{"formula": "Ni single atom on pristine 1T-phase HfSe₂ monolayer, free-standing", "xc": "HSE06+rVV10 on r2SCAN+rVV10 geometries", "remark": "the same calculation in r2SCAN+rVV10 missed its lab check", "adsorption energy at the most stable site, relative to the isolated atom (positive = bound) [eV]": 3.18}
{"formula": "Zn single atom on free-standing 1H-phase MoS₂ monolayer with one Nb dopant occupying one Mo site", "xc": "RPBE on r2SCAN+rVV10 geometries", "remark": "the same calculation in r2SCAN+rVV10 missed its lab check", "adsorption energy at the most stable site, relative to the isolated atom (positive = bound) [eV]": 0.12, "transition-state energy for penetration relative to the free atom [eV]": 5.41, "ΔE at the most stable site, relative to an adatom on the defect-free sheet [eV]": -0.28, "energy relative to an adatom on the pristine sheet at the transition state for passing through [eV]": 5.26}
{"formula": "single Li atom on unsupported 1H-phase WSe₂ monolayer with one substitutional O at an upper-face Se site", "xc": "RPBE on r2SCAN+rVV10 geometries", "remark": "the same calculation in r2SCAN+rVV10 missed its lab check", "adsorption energy at the most stable site, relative to the isolated atom (positive = bound) [eV]": 1.16, "transition-state energy for penetration relative to the free atom [eV]": 2.73, "ΔE at the most stable site, relative to an adatom on the defect-free sheet [eV]": -0.47, "energy relative to an adatom on the pristine sheet at the transition state for passing through [eV]": 3.42}
{"formula": "one Ru atom on free-standing monolayer h-BN with a six-atom hole (one ring) whose 6 rim atoms each carry one H", "xc": "rev-vdW-DF2 on r2SCAN+rVV10 geometries", "remark": "the same calculation in r2SCAN+rVV10 missed its lab check; a lower site may be missing; the atom pulls one of the sheet's from its place; a lower state that displaces an atom of the sheet isn't counted", "adsorption energy at the most stable site, relative to the isolated atom (positive = bound) [eV]": 2.19, "ΔE at the most stable site, relative to an adatom on the defect-free sheet [eV]": -1.04}
{"formula": "lone gallium atom on a free-standing one-layer 1H-MoS₂ membrane with one missing S atom in the top face", "xc": "rev-vdW-DF2 on r2SCAN+rVV10 geometries", "remark": "the same calculation in r2SCAN+rVV10 missed its lab check", "adsorption energy at the most stable site, relative to the isolated atom (positive = bound) [eV]": 2.44, "transition-state energy for penetration relative to the free atom [eV]": 2.74, "ΔE at the most stable site, relative to an adatom on the defect-free sheet [eV]": -1.12, "energy relative to an adatom on the pristine sheet at the transition state for passing through [eV]": 4.05}
{"formula": "single Y atom on unsupported 1H-phase MoSe₂ monolayer with one Mo atom removed", "xc": "rev-vdW-DF2 on r2SCAN+rVV10 geometries", "remark": "the same calculation in r2SCAN+rVV10 missed its lab check", "adsorption energy at the most stable site, relative to the isolated atom (positive = bound) [eV]": 9.66, "transition-state energy for penetration relative to the free atom [eV]": -5.70, "ΔE at the most stable site, relative to an adatom on the defect-free sheet [eV]": -7.62, "energy relative to an adatom on the pristine sheet at the transition state for passing through [eV]": -3.65}
{"formula": "single Li atom on freestanding pristine graphene", "xc": "r2SCAN+rVV10", "remark": "this method missed its lab check", "adsorption energy at the most stable site, relative to the isolated atom (positive = bound) [eV]": 1.38, "transition-state energy for penetration relative to the free atom [eV]": 6.19, "formation energy at the most stable site, referenced to bulk Li [eV]": 0.24, "energy relative to bulk Li at the transition state for passing through [eV]": 7.81}
{"formula": "Sn single atom + 21.8° 5/7 tilt GB (N-N bonds) in free-standing h-BN monolayer", "xc": "rev-vdW-DF2 on r2SCAN+rVV10 geometries", "remark": "the same calculation in r2SCAN+rVV10 missed its lab check", "adsorption energy at the most stable site, relative to the isolated atom (positive = bound) [eV]": 1.96, "transition-state energy for penetration relative to the free atom [eV]": 2.10, "ΔE at the most stable site, relative to an adatom on the defect-free sheet [eV]": -1.44, "energy relative to an adatom on the pristine sheet at the transition state for passing through [eV]": 2.62}
{"formula": "copper", "sg": "Fm-3m", "case": "pair of substitutional aluminum (replacing copper) and interstitial hydrogen atoms, 108-site supercell, 2.03 Å apart, sharing 4 host neighbours, H beside 5 Cu", "xc": "RPBE on rescaled r2SCAN geometries", "remark": "not checked against measurements", "E_b (positive if bound) [eV]": -0.168}
{"formula": "one Ca atom on defect-free freestanding single-layer 1H-TaS₂", "xc": "RPBE on rev-vdW-DF2 geometries", "remark": "the same calculation in r2SCAN+rVV10 missed its lab check", "adsorption energy at the most stable site, relative to the isolated atom (positive = bound) [eV]": 4.18, "transition-state energy for penetration relative to the free atom [eV]": 1.05}
{"formula": "lone Bi atom on a substrate-free h-BN monolayer with a four-atom hole left by taking out one N and its three nearest neighbours", "xc": "RPBE on r2SCAN+rVV10 geometries", "remark": "the same calculation in r2SCAN+rVV10 missed its lab check", "adsorption energy at the most stable site, relative to the isolated atom (positive = bound) [eV]": 4.37, "transition-state energy for penetration relative to the free atom [eV]": -4.07, "ΔE at the most stable site, relative to an adatom on the defect-free sheet [eV]": -4.48, "energy relative to an adatom on the pristine sheet at the transition state for passing through [eV]": -4.19}
{"formula": "single Ru atom on freestanding pristine graphene", "xc": "r2SCAN+rVV10", "remark": "this method missed its lab check", "adsorption energy at the most stable site, relative to the isolated atom (positive = bound) [eV]": 1.44, "transition-state energy for penetration relative to the free atom [eV]": 6.23, "formation energy at the most stable site, referenced to bulk Ru [eV]": 5.23, "energy relative to bulk Ru at the transition state for passing through [eV]": 12.90}
{"formula": "one Sb adatom on Stone-Wales-defective free-standing graphene", "xc": "r2SCAN+rVV10", "remark": "this method missed its lab check", "adsorption energy at the most stable site, relative to the isolated atom (positive = bound) [eV]": 0.36, "transition-state energy for penetration relative to the free atom [eV]": 6.14, "formation energy at the most stable site, referenced to bulk Sb [eV]": 2.43, "energy relative to bulk Sb at the transition state for passing through [eV]": 8.93, "ΔE at the most stable site, relative to an adatom on the defect-free sheet [eV]": -0.19, "energy relative to an adatom on the pristine sheet at the transition state for passing through [eV]": 6.31}
{"formula": "one Au atom on defect-free freestanding single-layer 1H-NbS₂", "xc": "RPBE on rev-vdW-DF2 geometries", "remark": "the same calculation in r2SCAN+rVV10 missed its lab check", "adsorption energy at the most stable site, relative to the isolated atom (positive = bound) [eV]": 1.14, "transition-state energy for penetration relative to the free atom [eV]": 1.80}
{"formula": "single Cu atom on unsupported 1H-phase WSe₂ monolayer with one W atom removed", "xc": "RPBE on r2SCAN+rVV10 geometries", "remark": "the same calculation in r2SCAN+rVV10 missed its lab check", "adsorption energy at the most stable site, relative to the isolated atom (positive = bound) [eV]": 3.62, "transition-state energy for penetration relative to the free atom [eV]": -3.48, "ΔE at the most stable site, relative to an adatom on the defect-free sheet [eV]": -3.17, "energy relative to an adatom on the pristine sheet at the transition state for passing through [eV]": -3.03}
{"formula": "one Rh atom on suspended graphene with a C mono-vacancy under 6% tensile biaxial strain", "xc": "HSE06+rVV10 on r2SCAN+rVV10 geometries", "remark": "the same calculation in r2SCAN+rVV10 missed its lab check", "adsorption energy at the most stable site, relative to the isolated atom (positive = bound) [eV]": 8.97, "transition-state energy for penetration relative to the free atom [eV]": -7.45, "ΔE at the most stable site, relative to an adatom on the defect-free sheet [eV]": -7.08, "energy relative to an adatom on the pristine sheet at the transition state for passing through [eV]": -5.56}